When Ba2FeS3 (Pnma) is calculated with r2SCAN+rVV10, the principal component of the electric field gradient at the iron site is -13.4 ×10²¹ V/m² and the Fe-site field-gradient asymmetry parameter is 0.18.
When Pt2P (Cmc21) is calculated with DFT (r2SCAN) (remark: metallic, and in good metals electrons carry most of the heat), the B/G ratio is 3.24, the longitudinal speed of sound is 4.00 km s⁻¹, the transverse sound velocity is 1.87 km s⁻¹, the average elastic wave velocity vm is 2.11 km s⁻¹, the Debye temperature θD is 252 K and the minimum lattice thermal conductivity is 0.70 W m-1 K-1.
When Rb3YU2Te6 (C2/m) is calculated with r2SCAN+rVV10, the absolute local spin moment on U including SOC is 2.66 Bohr magnetons and the total spin moment M_spin with spin–orbit coupling (SOC) is 5.78 μB per formula unit.
We ran DFT (r2SCAN) on BaCl2O6 (Fdd2) and found that its electron occupation of the 5p subshell per barium atom is 6.0, its occupied Ba 5p band center relative to the valence band maximum is -10.12 eV, its electron occupation of the 3p subshell per chlorine atom is 2.4, its occupied Cl 3p band center relative to the valence band maximum is -6.57 eV, its electron occupation of the 2p subshell per oxygen atom is 4.8 and its occupied O 2p band center relative to the valence band maximum is -2.61 eV.
When SrAgBeF5 (Cmcm) is calculated with r2SCAN shifted to the HSE06 gap, the E_onset (direct absorption, α = 1/μm) is 6.10 eV, the theoretical energy difference ΔE (absorption onset minus band gap) is 1.81 eV, the E_onset (direct absorption, α = 10/μm) is 7.83 eV, the α_direct at λ = 589 nm is 0.00 per μm and the ideal solar cell efficiency for a 0.5 μm thick absorber with direct absorption only is 0.0 %.
We ran DFT (r2SCAN) on Zr3HfSb4 (P3m1) and found that its enthalpy of formation is -0.73 eV atom⁻¹.
When SrV3B4O12 (P1) is calculated with r2SCAN+U, the valence band edge splitting ΔEv between spin channels is 1.70 eV and the opposite-spin conduction band edge above the CBM is 1.76 eV.
When PtAgO3 (Fd-3m) is calculated with hybrid DFT (HSE06), the theoretical energy gap for one spin direction is 3.60 eV.
We ran hybrid DFT (HSE06) on Cs2SeHI (P21/m) and found that its theoretical smallest direct gap is 4.09 eV, its bandgap calculated with spin–orbit coupling (SOC) is 3.98 eV and its theoretical smallest direct gap including spin–orbit coupling (SOC) is 3.98 eV.
We ran DFT (r2SCAN) on Au4Cs5Br (Immm) and found that its E_above_hull is 53 meV atom⁻¹, its cohesive energy per atom is 2.49 eV atom⁻¹, its density ρ is 5.27 g/cc and its E_form (SOC) is -0.594 eV atom⁻¹.
When PtHfSi (Pnma) is calculated with DFT (r2SCAN), the stiffness coefficient c11 is 318 GPa, the stiffness coefficient c12 is 149 GPa, the stiffness coefficient c13 is 133 GPa, the stiffness coefficient c22 is 312 GPa, the stiffness coefficient c23 is 141 GPa and the stiffness coefficient c33 is 381 GPa.
When Cs2CuI8 (P-1) is calculated with r2SCAN+rVV10, the electron effective mass mn* (density of states) is 4.3 m_e, the Nc at 300 K is 2.2e+20 cm^-3, the spacing of the two lowest conduction bands in the spin channel of the CBM is 0.88 eV, the hole effective mass is 1.1 m_e, the valence band DOS mass is 3.9 m_e and the effective density of states in the valence band at 300 K is 1.9e+20 cm^-3.